a single Ge adatom on Mo(100) by PBEsol (remark: the same calculation in r2SCAN+rVV10 missed its lab check on barriers) -> hopping barrier along the easiest diffusion direction 1.756 eV, exchange diffusion barrier with a surface atom 1.850 eV
a single Pb adatom on Si(111), with one Cl on each top Si atom by rev-vdW-DF2 (remark: the same calculation in r2SCAN+rVV10 missed its lab check on barriers) -> hopping barrier along the easiest diffusion direction 0.335 eV
Co monomer on Cu(100) with a quarter of the first-layer atoms replaced by Ir by r2SCAN+rVV10 (remark: not checked against measurements; the adatom is partly embedded, or the surface buckles under it; the added element's arrangement is assumed) -> hopping barrier along the easiest diffusion direction 0.523 eV
a single Pt adatom on monolayer MoTe2 by rev-vdW-DF2 (remark: the same calculation in r2SCAN+rVV10 missed its lab check on barriers) -> hopping barrier along the easiest diffusion direction 0.600 eV
single silver adatom on 4H-SiC(0001) bearing one H on each top Si atom by PBEsol (remark: the same calculation in r2SCAN+rVV10 missed its lab check on barriers) -> hopping barrier along the easiest diffusion direction 0.045 eV
isolated Ag adatom on Rh(111) under 1.5% biaxial tensile strain by r2SCAN+rVV10 (remark: not checked against measurements; the slab's magnetism may be an artefact) -> hopping barrier along the easiest diffusion direction 0.090 eV
a single Zr adatom on Au(111) by r2SCAN+rVV10 (remark: this method missed its lab check on barriers; the adatom is metastable, as it's lower once it enters or rearranges the surface) -> hopping barrier along the easiest diffusion direction 0.066 eV, exchange diffusion barrier with a surface atom 0.263 eV
In_1 on monolayer WSe2 by HSE06//r2SCAN+rVV10 (remark: the same calculation in r2SCAN+rVV10 missed its lab check on barriers) -> hopping barrier along the easiest diffusion direction 0.067 eV
one Zn atom adsorbed on bare NiSi(010) (Pnma, b < a and b < c) by RPBE (remark: the same calculation in r2SCAN+rVV10 missed its lab check on barriers; probably depends on the cell's size; the thin slab distorts; the surface is metastable, as it has a lower form) -> hopping barrier along the easiest diffusion direction 0.266 eV, hopping diffusion barrier along the second easiest direction 0.847 eV
single Ir adatom on single-layer MoS2 with its in-plane lattice constant expanded by 3% in both directions by HSE06//r2SCAN+rVV10 (remark: the same calculation in r2SCAN+rVV10 missed its lab check on barriers) -> hopping barrier along the easiest diffusion direction 0.644 eV
isolated H adatom on a 1T-SnS2 monolayer by rev-vdW-DF2 (remark: the same calculation in r2SCAN+rVV10 missed its lab check on barriers) -> hopping barrier along the easiest diffusion direction 0.418 eV
a single Ru adatom on one layer of pseudomorphic Cu on Ru(0001) by RPBE (remark: not checked against measurements; the adatom is metastable, as it's lower once it enters or rearranges the surface; it may sink or react before it hops; it's partly embedded in the top layer; the added element's arrangement is assumed) -> hopping barrier along the easiest diffusion direction 0.436 eV
isolated Ti adatom on Ir(111) under 1.5% biaxial tensile strain by PBEsol (remark: not checked against measurements) -> hopping barrier along the easiest diffusion direction 0.449 eV
a single H adatom on bare ZrN(100) by rev-vdW-DF2 (remark: the same calculation in r2SCAN+rVV10 missed its lab check on barriers; the program warned about an electronic state) -> hopping barrier along the easiest diffusion direction 0.254 eV
Zn (isolated adatom) on HfO2 (monoclinic, bare (-111) face) by rev-vdW-DF2 (remark: the same calculation in r2SCAN+rVV10 missed its lab check on barriers; the search for paths was incomplete) -> hopping barrier along the easiest diffusion direction 0.095 eV, hopping diffusion barrier along the second easiest direction 0.133 eV
isolated Al adatom on Ta(110) under 3% biaxial compressive strain by PBEsol (remark: not checked against measurements) -> hopping barrier along the easiest diffusion direction 0.297 eV